Calculated properties

Calculations on the (010) surface of monoclinic Ba2PtAs2 [C2/m, monoclinic] (6.4 Å film) with WC (remark: doubtful: it includes the strain energy of another functional's geometry) yield a surface energy of 0.92 J m-2. With HSE, we obtain for BaSr2Ag3O6 [C2/m] a transverse wave speed c_T in a polycrystalline solid of 2.750 km/s and a Debye characteristic temperature from elastic data of 365.9 K. Calculations on Mn2Fe3Co2 [C2/m] with GGA-PBEsol yield an isotropic aggregate V_P of 6.382 km/s, a transverse wave speed c_T in a polycrystalline solid of 3.386 km/s and a Debye characteristic temperature from elastic data of 510.4 K. With r²SCAN, we obtain for the (110) surface of La4YIn5 [P4/mmm] (8.1 Å film) (remark: doubtful: the cell's symmetry or starting geometry may have kept it from a lower structure) a height difference between the highest and lowest nuclei in the film of 5.860 Å. With OFR2, we obtain for cubic Cr23C6 [Fm-3m, cubic] a ΔH_f of -0.08 eV atom⁻¹. In experiments on it, the formation enthalpy is -328.44 kJ/mol (298 K). Calculations on the (010) surface of monoclinic CdZn2O3 [Cc, monoclinic] (15.1 Å film) with r2SCAN+D4 yield an E_vac − E_CBM of 4.86 eV. Calculations on the (0001) surface of hexagonal CrRu3 [P6_3/mmc, hexagonal] (8.4 Å film) with MGGAC yield a work function of 4.82 eV. With PBEsol+U+SOC, we obtain for tetragonal Nb5Se4 [I4/m, tetragonal] a near-Fermi-level density of states (DOS, window half-width ≈ 0.4 eV) of 0.548 states/eV per atom. Calculations on the (001) surface of tetragonal YRh4Ge2 [P4_2/mnm, tetragonal] (9.6 Å film) with HSE yield a work function of 4.36 eV. Calculations on a neutral Al vacancy in AlB6N7 [C2] (56-atom cell) with mBEEF yield a total spin moment m_s of the cell of 3 Bohr magnetons and a maximum atom-resolved spin moment of 0.486 Bohr magnetons. Calculations on the (001) surface of scheelite scandium vanadate (5.3 Å film) with PBEsol+U yield an E_vac − E_CBM of 4.70 eV. Calculations on the (111) surface of cubic Pu3Ga [Pm-3m, cubic] (5.1 Å film) with GGA-PBEsol (remark: not the ground state) yield a work function of 3.27 eV. With r2SCAN+D3(BJ), we obtain for tetragonal AuSnSb2 [I-42d, tetragonal] a near-Fermi-level density of states (DOS, window half-width ≈ 0.2 eV) of 0.492 states/eV per atom. With r²SCAN, we obtain for LaYNiCu [F-43m] a volume per atom of 21.6 Å^3/atom. With HSE, we obtain for tungsten replacing palladium (W_{Pd}) (next to 5 Pd and 5 Ti) in tetragonal Ti3Pd5 [P4/mmm, tetragonal] (1 in 20) a near-Fermi-level density of states (DOS, window half-width ≈ 0.4 eV) of 0.576 states/eV per atom. Calculations on a neutral phosphorus antisite on the gallium site (P_{Ga}) (site 1 of 2) in monoclinic In3Ga2Al3P8 [Pm, monoclinic] (32-atom cell, from the pure elements) with GGA-PBEsol yield a defect formation energy of 2.24 eV. Calculations on the (101) surface of tetragonal Mn2FeB2 [P4/mbm, tetragonal] (9.0 Å film) with HISS (remark: doubtful) yield a work function of 4.10 eV. With AM05, we obtain for the (100) surface of tetragonal TaRh2Ni [I4/mmm, tetragonal] (5.8 Å film) a surface energy of 2.92 J m-2. Calculations on the (001) surface of tetragonal Sc4AsSe4 [I4/m, tetragonal] (8.1 Å film) with BEEF-vdW (remark: doubtful: it includes the strain energy of another functional's geometry) yield a surface energy of 0.41 J m-2. With revTPSS, we obtain for germanium replacing lead (Ge_{Pb}) (next to 6 S) in rhombohedral MgPb3S2Se2 [R3m, rhombohedral] (1 in 12) (remark: doubtful: it includes the strain energy of another functional's geometry) a substitutional energy of 0.89 eV. With LDA, we obtain for indium replacing aluminum (In_{Al}) in tetragonal Y2Cu4AlGe3 [P-4m2, tetragonal] (1 in 4) a near-Fermi-level density of states (DOS, window half-width ≈ 0.4 eV) of 0.334 states/eV per atom. With BLYP, we obtain for the (10-10) surface of Mg3La3AuIn2 [P-62m] (6.6 Å film) (remark: doubtful) a near-Fermi-level density of states (DOS, window half-width ≈ 0.2 eV) of 1.266 states/eV per atom. With rMS-RPBEl, we obtain for the (100) surface of YAu2Ga2 [I4/mmm] (7.9 Å film) a near-Fermi-level density of states (DOS, window half-width ≈ 0.2 eV) of 0.583 states/eV per atom. Calculations on nitrogen replacing oxygen (N_{O}) (3-fold site) in monoclinic PdTeO3 [P2_1/m, monoclinic] (1 in 18) with HISS yield a theoretical largest gap near E_F of 2.445 eV, a theoretical energy of the lowest unoccupied state relative to the highest occupied state of 2.445 eV, a total spin moment m_s of the cell of 1 Bohr magnetons and a maximum atom-resolved spin moment of 0.616 Bohr magnetons. Calculations on the (100) surface of tetragonal BaPd2InGe [P4/nmm, tetragonal] (6.7 Å film) with HSEsol yield a work function of 3.44 eV. With OFR2, we obtain for a neutral Pb vacancy (site 2 of 3) in MgPb6S7 [P-1] (28-atom cell, from the pure elements) (remark: doubtful: it includes the strain energy of another functional's geometry) a defect formation energy of 2.55 eV. Calculations on antimony replacing tellurium (Sb_{Te}) in cubic Na3TeH [Pm-3m, cubic] (1 in 8) with r²SCAN (remark: doubtful) yield a maximum atom-resolved spin moment of 0.520 Bohr magnetons. With HSE, we obtain for a neutral copper vacancy (V_{Cu}) in trigonal CoCuSnBi [P3m1, trigonal] (36-atom cell, from the pure elements) (remark: doubtful: it includes the strain energy of another functional's geometry) a defect formation energy of 0.57 eV. Calculations on the (10-10) surface of trigonal Rh2Au3Zn4 [P-3m1, trigonal] (11.1 Å film) with GGA-PBEsol yield a near-Fermi-level density of states (DOS, window half-width ≈ 0.2 eV) of 0.394 states/eV per atom. Calculations on rhombohedral SrCaBi2O6 [R3, rhombohedral] with HSE12 (remark: doubtful: it includes the strain energy of another functional's geometry) yield an energy relative to the composition-weighted average of SrBiO3 and CaBiO3 in their R-3 forms of 3.978 meV atom⁻¹. Calculations on Mg2ZnNiF8 [P-1] with r²SCAN yield a maximum atom-resolved spin moment of 1.768 Bohr magnetons. With MS2, we obtain for cubic ZrNbW4 [F-43m, cubic] a near-Fermi-level density of states (DOS, window half-width ≈ 0.4 eV) of 0.584 states/eV per atom.